Computed values

| crystal | symmetry | system | theory | remark | result |
|---|---|---|---|---|---|
| bare Pt(111) facet | - | reaction NH3 → NH2* + H* (dissociative adsorption), 1.07 nm² slab cell | r2SCAN+rVV10 | its electronic state is in doubt | zero-point correction to the activation barrier (from the adsorbed state) -0.22 eV; zero-point correction to the transition-state energy (relative to the separated reactants) -0.09 eV; zero-point correction to the adsorption energy before reaction 0.13 eV; zero-point correction to the reaction energy (from the separated reactants to the product) -0.07 eV |
| short-circuited Ru/wz-AlN/Ru heterostructure with all layers (0001)-oriented | - | 16-cation-plane film, A3 (hcp) Ru strained to the film's in-plane lattice, idealized abrupt single-domain geometry | r2SCAN+rVV10 | not checked against measurements | out-of-plane polarization in the film's middle as a share of the bulk's 100 % |
| hydrogen-passivated Ge(100)-2×1 surface with one hydrogen atom on each dimer atom | - | etch step (*Ge)2(*GeH)Ge• + FNO(g) → (*Ge)2(*GeH)GeF + NO(g) (the dangling bond taking F from FNO), periodic slab with a lateral area of 1.28 nm² | RPBE//r2SCAN+rVV10 | r2SCAN+rVV10 missed its lab check on barriers; no saddle was found; semilocal DFT tends to lower or remove radicals' barriers; the barrier from the intact adsorbed state is unknown | overall barrier (largest rise from any state to a later one, desorption included) 0.00 eV |
| amorphous Ga2O3 | - | Ga atom (neighbours O at 1.85, 1.87, 1.88 and 1.88 Å; nearest metal Ga at 2.81 Å; 3.2 Å from the defect) at an O vacancy holding one H (charge 0; as H on metal; the missing O was bonded to 3 Ga; nearest metals Ga at 1.9 Å, Ga at 2.2 Å, Ga at 2.3 Å, Ga at 3.0 Å and Ga at 3.5 Å) | r²SCAN | a learned potential made the glass; this form is never the stable one in HSE06 | net s spin on the atom (in its PAW sphere) 0.001 electrons; net p spin on the atom (in its PAW sphere) 0.004 electrons; net d spin on the atom (in its PAW sphere) 0.001 electrons |
| gas-phase dissociation TiCl3(Me-amd)⁺ → TiCl3⁺ + Me-amd | - | Me-amd: N,N'-dimethylacetamidinato | ωB97M-V//ωB97X-D3(BJ) | not checked against measurements | dissociation energy at 0 K 4.34 eV |
| a layer of atomic N on the Si-terminated tetragonal WSi2(112) surface | - | 4.8 N atoms/nm² | RPBE on rescaled rev-vdW-DF2 geometries | the same calculation in rev-vdW-DF2 missed its lab check on pure metals | mean adsorption energy per N atom (N taken from gaseous NH3 minus 3/2 H2, negative if exothermic) 0.32 eV |
| TiSi2 | Cmcm | Li interstitial | RPBE on r2SCAN geometries | not checked against measurements | solution energy (against bulk Li) 1.95 eV |
| product complex (PC) for the ligand exchange ReF6(g) + AlH(CH3)2(g) → ReHF5(g) + Al(CH3)2F(g) | - | spin multiplicity 2 | ωB97M-V//ωB97X-D3(BJ) | not checked against measurements; strong spin-orbit coupling is left out | enthalpy at 298 K relative to the separated reactants -235.7 kJ/mol |
| MoOF4* on CH3-precovered Mo(110), 7.1 CH3 nm⁻² | - | simulation cell of 1.12 nm² in the surface plane | rev-vdW-DF2 | the layer rearranges into a higher form than its reference, and a lower one may exist | shortest bond from adsorbate Mo to surface Mo 2.49 Å; shortest bond from adsorbate F to surface Mo 2.18 Å; shortest bond from adsorbate O to surface Mo 2.07 Å; longest Mo-F bond length within the adsorbate 2.10 Å; Mo-O bond length within the adsorbate 2.08 Å |
| hydroxylated wurtzite ZnO(0001) (5.6 bridging OH/nm²) | - | Al atom (in AlCl2; bonded to 2 Cl, and to 2 O of the surface) of reacted AlCl3 (split into AlCl2 (on O and Zn) and Cl (on Zn)), coverage 0.92 × 10¹⁴ cm⁻² | HSE06 ΔSCF on r2SCAN+rVV10 geometries | not checked against measurements; the slab has an unscreened polarization field; other products may be lower | core-level Al 2p3/2 binding-energy shift (relative to Al bonded to 3 Cl in gaseous AlCl3) -4.78 eV |
| Rh_2 cluster on the clean m-ZrO2(-111) surface | - | lowest-energy structure found, unreacted with the surface | GGA-PBEsol | the same calculation in r2SCAN+rVV10 missed its lab check; rests on an intact structure that is metastable against reacting with the surface | binding energy per atom against isolated adatoms (positive if bound) 0.83 eV; energy to detach one atom as an isolated adatom 1.66 eV |
| dicobalt hexacarbonyl tert-butylacetylene adsorbed on bare hexagonal La2O3(0001) | - | coverage 0.83 per nm², intact | r2SCAN+rVV10 | - | shortest bond from adsorbate C to surface La 2.94 Å; shortest bond from adsorbate O to surface La 2.56 Å; shortest bond from adsorbate H to surface La 2.53 Å; shortest bond from adsorbate C to surface O 1.34 Å; largest change in Co-C bond length on adsorption 0.159 Å; largest change in C-O bond length on adsorption 0.097 Å |